At the GAM level, hexagonal InKSi [P-6m2, No. 187] shows a C13 of 1.30 GPa, a C33 of 32.74 GPa, a C44 of 7.15 GPa, a Voigt-Reuss-Hill Poisson ratio ν_VRH of 0.229, a longitudinal wave speed cL in a polycrystal of 3.985 km s⁻¹ and a speed of sound (shear waves, polycrystal) of 2.361 km s⁻¹.
According to DFT-PBEsol, trigonal B2GaP3 [P3m1, No. 156] (biaxial ε∥ = -0.8%, (0001) plane) (remark: without LO-TO splitting) has a highest optical phonon frequency at Γ of 748 cm-1.
According to BLYP, BaSrZnTeO6 [Cm] has a calculated band gap of 1.2 eV.
According to DFT-PBEsol, cubic CSn7 [P-43m, No. 215] has an average DOS within approximately ±0.4 eV of the Fermi level of 0.379 states/eV per atom, a G_Hill of 16.53 GPa, an E_Hill of 44.80 GPa, an ω_max(Γ) of the simulation cell of 431.7 cm-1, a mixing enthalpy (reference states: C and Sn, both in space group Fd-3m) of 396.7 meV per atom and a Voigt-Reuss-Hill Poisson ratio ν_VRH of 0.355.
At the DFT-r2SCAN level, half-Heusler CoMnTe (uniaxially strained by -1.5% along [111]) shows a mean atomic volume of 17 Å^3/atom.
According to DFT-HSE06, trigonal Bi2CaO6 [P-31m, No. 162] (biaxial ε∥ = +1%, (0001) plane) has a lowest zone-center optical phonon frequency (negative if imaginary) of 80.75 cm-1.
At the DFT-r2SCAN level, tetragonal ordered Mg0.25Cd0.25Zn0.5 [I4/mmm, No. 139] shows a mean atomic volume of 18 Å^3/atom.
At the DFT-PBEsol level, rhombohedral NbV6 [R-3, No. 148] (lattice fixed to that of Ta6Nb) (remark: without LO-TO splitting) shows a highest optical phonon frequency at Γ of 166 cm-1.